Li-doped wurtzite Zn$_{0.67}$Mg$_{0.33}$O with 8.33% cation substitution and compensating O vacancies on 4.17% of O sites, relaxed lattice parameters and positions (zero stress), one Zn$_{28}$Mg$_{16}$Li$_4$O$_{46}$ SQS, no configurational averaging by r²SCAN+rVV10 (remark: not checked against measurements) -> static permittivity perpendicular to c (at fixed strain) 7.04, static permittivity along c (at fixed strain) 8.13